Simulation summary

[r2SCAN molecular dynamics] hydroxylated MgO(111), with 13.1 bridging OH per nm², recoil ejection of OH from the surface, COM kick to OH along the outward normal, E_recoil = 6.9 eV, 3 O-Mg bonds to slab, group's O at depth 0.96 Å from topmost atom, A_cell = 0.91 nm², T = 0 K, one run (remark: the fragment may still share charge with the slab where its flight was stopped): backward pull on the OH unit 54.31 fs into the trajectory = 0.41 eV/Å